Simulation summary

CaLaO2(O2) (space group Cm)
functional: r²SCAN
calculated Eg (direct): 0.61 eV

YNiBC (space group P4/nmm)
functional: r²SCAN
Tc (μ* = 0.10): 0.00 K
Tc (μ* = 0.16): 0.00 K